HfMn2Ge2 (space group No. 139) / DFT (r2SCAN) / volume 15.4 Å³ per atom
PF5 (space group No. 87) / r2SCAN+rVV10 / volume 11.2 Å³ per atom
C22H36N6NiO2S4 (space group P-1) / r2SCAN+rVV10 / volume 9.3 Å³ per atom
Ag5(PO4)F2 (space group No. 38) / DFT (r2SCAN) / volume 13.9 Å³ per atom
VNi6Al3 (space group No. 11) / DFT (r2SCAN) / volume 11.5 Å³ per atom
Cs2CdH2Br6 (space group C2/m) / r2SCAN+rVV10 / volume 30.4 Å³ per atom
Nb2MnPd9 (space group No. 123) / DFT (r2SCAN) / volume 15.2 Å³ per atom
Rb2BiPuS4 (space group No. 10) / r2SCAN+rVV10 / volume 28.4 Å³ per atom
La2AgGa3Al4 (space group No. 115) / DFT (r2SCAN) / volume 20.5 Å³ per atom
Ba3Ag2In9 (space group No. 71) / DFT (r2SCAN) / volume 28.3 Å³ per atom
TlIrOCl4 (space group No. 12) / r2SCAN+rVV10 / volume 21.6 Å³ per atom
C14H10CdN12S2 (space group No. 14) / r2SCAN+rVV10 / volume 11.4 Å³ per atom